Tl4GeSb2Te (space group I-42m) was studied in r2SCAN, where its calculated band gap equals 0.00 eV.

Within HSE12s+SOC, Sc3NiGa3Ge2 (space group P-62m) is found to have a calculated band gap of 0.00 eV.